DFT results

According to DFT-r2SCAN, a W atom occupying a Mg lattice site in MgZn$_3$Se$_4$ (P$\bar{4}$3m, cubic) (atomically ordered alloy) has a QTAIM charge of the W atom with the defect in the +3 charge state of 1.49 e and a QTAIM charge of the W atom with the defect in the +2 charge state of 1.38 e. At the DFT-r2SCAN level, a W atom occupying a C lattice site in Si$_2$CN$_4$ (Aea2, orthorhombic) shows a QTAIM charge of the W atom with the defect in the -4 charge state of 2.19 e.